With CCSD(T)//ωB97X-D3(BJ), we obtain for the reaction of VOCl3 with N2H4 to form VO(NH2NH)Cl2 and HCl in the gas phase (remark: the same calculation in ωB97M-V missed its lab check on activation energies; its basis overbinds saddles with such heavy atoms, so the barrier is probably too low) an activation enthalpy at 298 K relative to the separated reactants on the singlet surface of -18.5 kJ mol⁻¹.

With r²SCAN, we obtain for Ru (ruthenium metal) [Fm-3m, #225] (uniaxial tension along [100] superimposed on a constant hydrostatic pressure of 8 GPa, other stress components relaxed, stress and strain relative to the hydrostatic state) (remark: past the first instability in r2SCAN) a frequency of the softest non-translational phonon mode in a small supercell under 10% tensile strain (negative values denote imaginary modes) of -2.12 THz, a frequency of the softest non-translational phonon mode in a small supercell under 12.5% tensile strain (negative values denote imaginary modes) of -2.97 THz and a frequency of the softest non-translational phonon mode in a small supercell under 20% tensile strain (negative values denote imaginary modes) of -4.26 THz.

Calculations on a-In-W-O (In:W = 5:1) containing an H_i defect (N = 165 atoms, sample 3) with HSE06 (relaxed in HSE06) + transition-state theory with r2SCAN prefactors (remark: a learned potential made the glass; the activation energy is too high, to judge by measurements on In-Ga-Zn oxides) yield a trap-limited defect diffusivity at 100 °C as log10(D in cm²/s), EF at the CBM, trapping in charge state -1 of -16.7, a trap-limited defect diffusivity at 200 °C as log10(D in cm²/s), EF at the CBM, trapping in charge state -1 of -13.5, a trap-limited defect diffusivity at 300 °C as log10(D in cm²/s), EF at the CBM, trapping in charge state -1 of -11.5 and a trap-limited defect diffusivity at 400 °C as log10(D in cm²/s), EF at the CBM, trapping in charge state -1 of -10.1.

Calculations on the Sc–Ge complex (Sc_Al–Ge_Al) in wurtzite aluminium nitride [P63mc, #186] (charge 0, spin 1/2, about C1 symmetry, nucleus: Al with 4 N at 1.87 to 1.90 Å, 3.17 Å from the atom with the most spin) with r2SCAN on HSE06 geometries (remark: this charge is never the stable one; the isotropic part lacks core polarization) yield an a_iso(²⁷Al) of 18.9 MHz and a ²⁷Al anisotropic hyperfine constant b (A∥ = a + 2b) of 1.51 MHz.

With r²SCAN, we obtain for the N–B complex (N_i–B_Ga) in wurtzite gallium(III) nitride [P63mc, #186] (charge 0, Cs symmetry, local vibrational mode: the highest of 10, an asymmetric N-N-B stretch) a kinetic energy distribution (KED) fraction for the N atom in the defect of 0.61, a squared amplitude of the normalized mass-weighted eigenvector on one N atom at a distance of 1.36 Å from the defect N of 0.29, a kinetic energy distribution (KED) fraction for the B atom in the defect of 0.10 and an angle between the c axis and the displacement of the defect N atom of 58 deg.

Calculations on a surface Zn atom (bonded to 3 O, and to O of the adsorbate; 1.4 Å below the adsorbate-free surface's top heavy atom) beside intact adsorbed iPrOH on hydroxylated wz-ZnO(0001) (5.6 μ-OH nm⁻²) (adsorbate coverage of 0.92 per nm²) with HSE06 ΔSCF on r2SCAN+rVV10 geometries (remark: the slab has an unscreened polarization field; the slab's own field lowers the top's lines by roughly 0.2 eV against the substrate's; its calibration, in a metal, may not carry over; at best metastable, as a reacted form is lower; a bond of the surface opens) yield a Zn 2p3/2 binding energy (referenced to the vacuum level of the adsorbate-free surface, calibrated to one measured line) of 1024.26 eV.

Calculations on Sr-substituted polar orthorhombic Hf0.5Zr0.5O2 with Sr on 3.12% of cation sites and 1.56% of the O sites vacant to compensate it (polar-phase (111) in-plane lattice, ε∥ = 0%, this phase in its lowest-energy epitaxial orientation, single quasirandom Zr16Hf15SrO63 supercell) with r²SCAN (remark: not checked against measurements) yield a pseudocubic lattice parameter, shortest axis of 5.060 Å, an intermediate pseudocubic lattice constant of 5.102 Å and a max(apc, bpc, cpc) of 5.275 Å.

With LC-ωPBE-D3(BJ)/SMD//B3LYP-D4, we obtain for the aqueous oxidation of the Si-H bond of SiH2(OH)-H by peracetic acid (3 further explicit waters, etchant at 1 mol/L, multistep oxidation) (remark: this method missed its lab check) a Gibbs free energy of the reactant complex relative to the separated reactants at 25 °C of 17.0 kJ mol⁻¹, a free energy of activation from the separated reactants to the first transition state at 25 °C (Si–O bond formation with 2 hydrogen transfers) of 64.4 kJ mol⁻¹, a G(first intermediate, adduct) − G(separated reactants) at 25 °C of 65.3 kJ mol⁻¹, a G_rel of intermediate 2 (adduct, 25 °C, reference: reactants at infinite separation) of 34.1 kJ mol⁻¹, a Gibbs energy of the third transition state relative to the separated reactants (H-O forms, Si-H breaks, O-O breaks and 3 H transfers, 25 °C) of 114.8 kJ/mol and a G_rel of the product complex (25 °C, reference: infinitely separated reactants) of -429.2 kJ mol⁻¹.

With harmonic transition-state theory on optB88-vdW//rev-vdW-DF2, we obtain for the reaction NiCp(NO)* → Ni(Cp)* + NO* on Al/Ni-terminated NiAl(110) precovered with 22.4 Ni per nm² (supercell area of 0.94 nm²) (remark: the same calculation in rev-vdW-DF2 missed its lab check on clean surfaces' barriers; the surface itself rearranges; the layer rearranges into a higher form than its reference, and a lower one may exist; may be too fast, as any rise to the separated fragments isn't counted) a log10 of the reaction probability per incident gas molecule at 300 °C of 0.0.

Calculations on the recoil ejection of HfF from the surface of hydroxylated monoclinic HfO2(-111) (2.3 terminal and 2.3 bridging OH per nm²) with OH replaced by F at 3.1 per nm² (outward kick normal to the surface on all of HfF including shared ligands, 6 Hf-O and 1 F-Hf bonds to the surface, Hf 2.01 Å below the highest atom, A = 1.31 nm², T = 0 K) with PBEsol on r2SCAN geometries (remark: not checked against measurements) yield an energy cost of removing a neutral HfF group with both fragment and surface held rigid of 23.38 eV.

Calculations on an In atom (bonded to 5 O at 2.07 to 2.26 Å) in non-crystalline In-Ga oxide of metal composition In:Ga = 1:5 (defect-free quenched configuration #8) with HSE06 on r2SCAN geometries (remark: such values missed their lab check, which had only other elements; a learned potential made the glass) yield a C_Q(¹¹⁵In) of 205 MHz.

Calculations on the band of the rock of NH2 bonded to Hf and Si (one mode per cell) at the reacting site after the step N-H* + Hf(NEtMe)4 → N-Hf(NEtMe)3* + HNEtMe on α-cristobalite SiO2(101) with 4.9 NH2 per nm² (1.6 nm² cell) with r2SCAN+rVV10 (remark: such values missed their lab check in r2SCAN+rVV10; one of several forms of this termination; the product may have lower forms; less sure, as it couples to atoms that were held) yield a harmonic frequency of 498 1/cm and a harmonic frequency of the deuterated isotopologue (D replacing H) of 396 1/cm.

With harmonic transition-state theory on optB88-vdW//rev-vdW-DF2, we obtain for the reaction Rh(C2H4)2(Cp)* + O* → Rh(C2H4)2* + cyclo[CH(O)CHCHCHCH]* on Rh(100) (remark: the same calculation in rev-vdW-DF2 missed its lab check on barriers; the saddle is only one stage's, and another may be higher; DFT didn't follow the whole path) a base-10 logarithm of the per-site reverse rate constant in s⁻¹ at 300 °C and unit coverages of -2.1.

With RPBE on r2SCAN geometries, we obtain for La diffusion via vacancies in MoSi2 (moly disilicide) [I4/mmm, #139] (Si-site substitutional–vacancy pair, vacancy also on the Si site) (remark: the same calculation in r2SCAN missed its lab check; may not be converged with the cell's size) an activation energy of diffusion at a fixed vacancy concentration of -0.44 eV.

With r²SCAN, we obtain for diffusion of the pair of substitutional S and a vacancy on Si sites along the (114)[1-10] symmetric tilt grain boundary in C11b WSi2 (remark: not checked against measurements) a migration barrier in the easiest direction minus the bulk's, plus the segregation energy of -1.83 eV.

Calculations on an O atom (in C5O5W; bonded to C; one of 2 alike) of reacted W(CO)6 (split into C5O5W (on Ta) and CO (on Ta)) on clean (110) surface of tantalum (adsorbate coverage of 0.81 per nm²) with r2SCAN+rVV10 (remark: other products may be lower) yield an O–C bond length of 1.15 Å and a height z (z = 0 at the top heavy atom of the adsorbate-free surface) of 4.4 Å.